- CdSnF6 [R-3], O-on-F substitution, at the defect's most favorable μ limit: r2SCAN with HSE06 band edges formation energy with Fermi level in mid gap 2.19 eV
- stannite-type Cu2ZnSiTe4(110) surface, Cu2Te2-terminated, with ZnSiTe2 beneath, from the bulk band edges: HSE ionization energy 5.64 eV
- BaIn2O4 [P21/c], O self-interstitial, at the defect's most favorable μ limit: r2SCAN with HSE06 band edges (remark: further charges may be stable) formation energy with Fermi level in mid gap 1.71 eV
- TmCuGe(10-10) surface [P63/mmc], terminated by half a layer of Tm, with CuGe beneath: r²SCAN surface energy 1.84 J/m2
- In2TeSe4 [I4/m], Br on Se's site, in the growth that favours it most: r2SCAN+rVV10 with HSE06 band edges formation energy with Fermi level in mid gap 1.01 eV
- GaAl2Te3 [C2/m]: r2SCAN+rVV10 layer thickness between outermost nuclei 5.65 Å, layer spacing in the crystal 7.83 Å, shortest contact between layers 4.08 Å
- LaV2O6(IO3) [Pbcm], Si-on-vanadium substitution, on the 4c site with fractional coordinates (0.47, 0.25, 0): r2SCAN with HSE06 band edges (remark: further charges may be stable) unpaired electrons (charge 0) 1, unpaired electrons (charge -1) 0.00
- C15 YIr2(110) surface, terminated by half a layer of Ir, with YIr beneath: r²SCAN work function 4.16 eV
- calcite-type GaBO3(10-11) surface, terminated by half a layer of Ga, with O beneath: r²SCAN theoretical gap at face 4.23 eV
- Ba3Ta6Si4O26 [P-62m], (10-10) surface, ending in 2 O over Ba: r²SCAN outer atoms move out from slab middle (O) -0.05 Å
- AgZn2GaO4(110) surface [I-42m], O-terminated, with 2 Zn beneath, from the bulk band edges: HSE ionization energy 6.89 eV
- In3Te4 [R-3m], neutral vacant In site, Wyckoff position 3a at (0, 0, 0), In-rich limit: r2SCAN+rVV10 unrelaxed formation energy 1.34 eV
- In4Te3 [Pnnm], neutral vacant In site, 4g (0.11, 0.43, 0), indium-rich growth: r2SCAN+rVV10 unrelaxed formation energy 0.53 eV
- Sm2Ta2O7Cl2 [C2/m], (010) surface, ending in Sm2Ta2O7Cl2 over Sm2Ta2O7Cl2: r²SCAN outer atoms move out from slab middle (Cl) 0.29 Å, outer atoms move out from slab middle (Sm) -0.18 Å, outer atoms move out from slab middle (Ta) -0.11 Å
- 4H-SiC, O-on-C substitution next to an O-on-C substitution: HSE (remark: O_C–O_C(+4) may not be converged) metastable transition level above valence band (+4/+3) 1.13 eV, metastable transition level below conduction band (+4/+3) 2.01 eV
- Mg2HgSe3(010) surface [Cc], MgHgSe2-terminated, with Mg2Se2 beneath: r2SCAN+rVV10 outer atoms move out from slab middle (Se) 0.17 Å, outer atoms move out from slab middle (Hg) -0.51 Å, outer atoms move out from slab middle (Mg) -0.48 Å